Computed values

According to DFT (r2SCAN), GeIr2SnTa2 (Pm) has a hole effective mass along [010] of 0.73 m_0, a hole effective mass at 4° from the a* axis of 0.82 m_0 and an effective mass of holes at 4° to the c-axis of 0.94 m_0.
According to DFT (r2SCAN), AsLa3O7 (C2/m) has an effective mass of holes at 2° to the c-axis of 3.6 m_0, a hole effective mass at 2° from the a* axis of 6.2 m_0 and a hole effective mass along [010] of 23 m_0.
At the DFT (r2SCAN) level, H6IrNaTl2 (P-3m1) shows a hole eff. mass (ab plane) of 3.9 m_0 and a hole effective mass along [001] of 1.9 m_0.
According to r²SCAN+rVV10, C10H12Cl2N4O2Zn (P-1) has a mh* at 25° from [101] of 7.5 m_0, an effective hole mass along a direction 6 degrees from the crystallographic b axis of 14 m_0 and a mh* at 13° from [10−1] of 44 m_0.